BeCuAgSnTe4 (space group I-4, no. 82) by MACE-MPA-0 (machine-learned potential) → elastic constant C44 23.81 GPa, highest zone-centre vibration of the computed cell 446.5 cm⁻¹, energy of mixing from BeCu2SnTe4 and BeAg2SnTe4 in the I-4 structure -0.812 meV/atom, Poisson's ratio (Hill average) 0.326, longitudinal speed of sound in a polycrystal 3.432 km/s, transverse speed of sound in a polycrystal 1.745 km/s
Ir3PtRh4 (space group R-3m, no. 166) by MACE-MPA-0 (machine-learned potential) → elastic constant C44 149.6 GPa, highest zone-centre vibration of the computed cell 220.2 cm⁻¹, energy of mixing from IrRh and PtRh in the R-3m structure 18.77 meV/atom, Poisson's ratio (Hill average) 0.289, longitudinal speed of sound in a polycrystal 5.711 km/s, transverse speed of sound in a polycrystal 3.109 km/s
Li2TlGaS4 (space group I-4, no. 82) by PET-OMAD-S+D3(BJ) (machine-learned potential) → elastic constant C44 25.75 GPa, Poisson's ratio (Hill average) 0.327, longitudinal speed of sound in a polycrystal 4.022 km/s, transverse speed of sound in a polycrystal 2.041 km/s, elastic Debye temperature 248.7 K
TaTiWMo (space group F-43m, no. 216) by PBEsol → elastic constant C44 53.73 GPa, Drude plasma energy (mean over directions) 8.084 eV, resistivity times mean free path, ρλ (mean over directions) 4.787 10⁻¹⁶ Ω m², Poisson's ratio (Hill average) 0.378, longitudinal speed of sound in a polycrystal 4.780 km/s, transverse speed of sound in a polycrystal 2.118 km/s